DFT results

rev-vdW-DF2//r²SCAN+rVV10 run on Cu(111) (clean surface), reaction Hf(OiPr)4 → C12H27HfO4* + H* (by C-H scission; Hf(OiPr)4 = tetraisopropoxohafnium), 1.48 nm² supercell (remark: r2SCAN+rVV10 missed its lab check on barriers) finished: energy barrier with respect to the adsorbed state = 0.99 eV, apparent activation energy relative to the separated reactants = -0.40 eV
HSE06-D3(BJ)//r²SCAN+rVV10 with a ωB97M-V cluster correction run on Si(111), with one H on each top Si atom, reaction Si-H* + BCl3 → Si-BCl2* + HCl (ligand exchange on a hydrogen-ended surface), 1.15 nm² cell (remark: not checked against measurements) finished: ΔE‡ relative to the adsorbed reactants = 1.87 eV, energy of the transition state with respect to the infinitely separated reactants = 1.56 eV, reverse activation barrier Ea,r with respect to the adsorbed products = 1.16 eV, overall activation energy (maximum energy increase from any state to any later state, including desorption) = 1.87 eV
HSE06-D3(BJ)//r²SCAN+rVV10 with a ωB97M-V cluster correction run on (101) face of α-cristobalite (SiO2) bearing 4.9 single silanols (≡Si–OH) per square nanometre, reaction O-H* + Si2Cl6 → O-SiCl3* + SiHCl3 (first ligand exchange; SiCl3 = trichlorosilyl), 1.63 nm² supercell (remark: r2SCAN+rVV10 missed its lab check on barriers; a higher saddle may lie on the way) finished: ΔE‡ relative to the adsorbed reactants = 1.49 eV, energy of the transition state with respect to the infinitely separated reactants = 0.81 eV, reverse activation barrier Ea,r with respect to the adsorbed products = 2.76 eV, overall activation energy (maximum energy increase from any state to any later state, including desorption) = 1.49 eV
HSE06-D3(BJ)//r²SCAN+rVV10 run on OH-terminated monoclinic HfO2(-111) (2.3 terminal and 2.3 bridging OH nm⁻²), reaction HfCl4 → HfCl3* + Cl*, 1.31 nm² supercell (remark: r2SCAN+rVV10 missed its lab check on barriers; a higher saddle may lie on the way; other bonds change too) finished: energy barrier with respect to the adsorbed state = 0.35 eV, apparent activation energy relative to the separated reactants = -2.88 eV